Computed values

the gas-phase reaction BH2(NEtMe) → BH + HNEtMe was studied in PBE0-D3(BJ) (remark: not checked against measurements), where its enthalpy change of the reaction at 298 K equals 527.4 kJ mol⁻¹ and its ΔrS(298 K, 1 bar) equals 149 J/(mol K).